B2 ScRu (Pm-3m), -1.5% biaxial strain in the (001) plane
functional: DFT-PBE
D(E) averaged from about 0.2 eV below to about 0.2 eV above EF: 0.934 states/eV per atom
avg. Fermi velocity vF: 5.059 10⁵ m/s
strain-induced change in total energy: 6.482 meV/atom
half-trace of the in-plane stress tensor (compression negative): -4.066 GPa

Li6CSe (P-6m2), on the lattice of Li6CS
functional: SCAN
D(E) averaged from about 0.2 eV below to about 0.2 eV above EF: 0.089 states/eV per atom